Simulation summary

(110) FeRu2Ta surface (space group Fm-3m, cubic), film 4.3 angstroms in thickness; DFT (PBEsol); D(E) averaged from about 0.2 eV below to about 0.2 eV above EF: 1.056 states/eV per atom; spin polarisation in the vicinity of the Fermi level: 4.91 %; maximum spin magnetic moment on a single atom: 2.930 μB
(100) Fe4Ni5 surface (space group I4/mmm, tetragonal), film 15.0 angstroms in thickness; DFT (PBEsol); D(E) averaged from about 0.2 eV below to about 0.2 eV above EF: 1.074 states/eV per atom; maximum spin magnetic moment on a single atom: 2.928 μB
(10-10) CrFe3Nb2 surface (space group P63/mmc, hexagonal), film 4.2 angstroms in thickness; r2SCAN meta-GGA (remark: doubtful); D(E) averaged from about 0.2 eV below to about 0.2 eV above EF: 0.904 states/eV per atom; spin polarisation in the vicinity of the Fermi level: -57.75 %; maximum spin magnetic moment on a single atom: 2.896 μB
(001) BiSc3Te2 surface (space group Immm, orthorhombic), film 12.4 angstroms in thickness; HSE12s; D(E) averaged from about 0.2 eV below to about 0.2 eV above EF: 0.678 states/eV per atom
TaSn2 (space group P6222), (0001) surface, 9.8 Å film; r2SCAN+SOC; D(E) averaged from about 0.2 eV below to about 0.2 eV above EF: 0.790 states/eV per atom
orthorhombic SnTi3; vdW-DF3-opt2; D(E) averaged from about 0.2 eV below to about 0.2 eV above EF: 0.974 states/eV per atom
CaNbRh2 (space group P4/mmm), (110) surface, 8.9 Å film; HSE06 hybrid DFT; D(E) averaged from about 0.2 eV below to about 0.2 eV above EF: 0.558 states/eV per atom
AgAs2PdSr (space group P4/nmm, tetragonal); vdW-DF; D(E) averaged from about 0.2 eV below to about 0.2 eV above EF: 0.294 states/eV per atom
(110) RhW surface (space group P4/mmm, tetragonal), film 9.7 angstroms in thickness; r2SCAN meta-GGA; D(E) averaged from about 0.2 eV below to about 0.2 eV above EF: 0.806 states/eV per atom
(101) NNb2Zr surface (space group P4/nmm, tetragonal), film 9.4 angstroms in thickness; DFT-LDA; D(E) averaged from about 0.2 eV below to about 0.2 eV above EF: 0.868 states/eV per atom
MnVSb2O8 (space group Cmmm), (100) surface, 9.7 Å film; r2SCAN+rVV10; D(E) averaged from about 0.2 eV below to about 0.2 eV above EF: 0.220 states/eV per atom; spin polarisation in the vicinity of the Fermi level: 95.39 %; maximum spin magnetic moment on a single atom: 3.181 μB
(100) CuF3Tl surface (space group I4/mcm, tetragonal), film 8.9 angstroms in thickness; HSE06 hybrid DFT; D(E) averaged from about 0.2 eV below to about 0.2 eV above EF: 0.171 states/eV per atom
(100) C4Hf5N surface (space group C2/m, monoclinic), film 4.7 angstroms in thickness; BEEF-vdW; D(E) averaged from about 0.2 eV below to about 0.2 eV above EF: 0.887 states/eV per atom
(101) CaPd4Sn2 surface (space group I4/mcm, tetragonal), film 5.8 angstroms in thickness; optPBE-vdW; D(E) averaged from about 0.2 eV below to about 0.2 eV above EF: 0.421 states/eV per atom
(100) Hf2Rh3Zr3 surface (space group Immm, orthorhombic), film 8.5 angstroms in thickness; HSE06 hybrid DFT; D(E) averaged from about 0.2 eV below to about 0.2 eV above EF: 0.481 states/eV per atom
Co2Ir3W, thin (110)-oriented layer, slab thickness of about 8 Å, surface indexed in the ordered cell; DFT (PBEsol); D(E) averaged from about 0.2 eV below to about 0.2 eV above EF: 1.407 states/eV per atom; spin polarisation in the vicinity of the Fermi level: -24.86 %; maximum spin magnetic moment on a single atom: 1.767 μB